DFT results

Q: What does r²SCAN give for the point defect Li_Si (site 1 of 2) in orthorhombic FeSi2 (on 1 of 16 sublattice sites) (remark: doubtful: the moment doesn't fit the electron count, so bands are partly filled on this k-mesh)?
A: The net spin magnetic moment per cell is 2.852 Bohr magnetons and the maximum local spin moment is 1.560 Bohr magnetons.

Task: estimate the HSE12s result for a sheet of YI3 (space group R-3) (2 layers).
Answer: electron affinity 3.28 eV

Task: estimate the DFT-LDA result for the neutral point defect Al_P in orthorhombic ordered In0.5Al0.5P0.25As0.75 (space group Amm2, orthorhombic) (32-atom supercell, referenced to the pure elements) (remark: doubtful: it includes the strain energy of another functional's geometry).
Answer: E_f 2.72 eV

Q: What does GGA-PBEsol give for Ba6Se3S2 (space group C2)?
A: The enthalpy of formation is -1.85 eV/atom.

Q: What does SCAN+rVV10 give for the (110) facet of tetragonal SrPdTe (space group I41md, tetragonal) (t_film = 14.1 Å)?
A: The ionization potential is 3.79 eV.

Q: What does HSE03 give for the (110) facet of tetragonal TaRh2Al (space group P4/mmm, tetragonal) (t_film = 8.1 Å)?
A: The electronic density of states near the Fermi level (within about 0.2 eV) is 0.631 states/eV per atom.

Task: estimate the DFT-LDA result for a neutral Sc vacancy in ScCu2O4 (space group I41/a) (28-atom cell, from the pure elements) (remark: doubtful: it includes the strain energy of another functional's geometry).
Answer: E_f 11.67 eV

Q: What does r2SCAN+D3(BJ)-ATM give for the (001) surface of GaNbO4 (space group P2/c) (9.9 Å film)?
A: The ionization potential is 7.23 eV.

Q: What does HISS give for the (100) facet of orthorhombic Mn3Ga2Al (space group Cmmm, orthorhombic) (t_film = 7.6 Å)?
A: The maximum local spin moment is 4.289 Bohr magnetons.

Q: What does RS-DDH give for perovskite YGaO3 (space group Pnma, orthorhombic)?
A: The calculated widest DOS gap near the Fermi level E_F is 6.468 eV and the calculated HOMO-LUMO gap is 6.468 eV.

Task: estimate the r²SCAN result for the (11-20) surface of Ti2InN (space group R3m) (7.6 Å film).
Answer: workfunction 3.50 eV

Q: What does TM give for the (100) surface of Ru4NiSi5 (space group C2/m) (5.9 Å film) (remark: doubtful: it includes the strain energy of another functional's geometry)?
A: The surface energy per unit area is 2.21 J m⁻².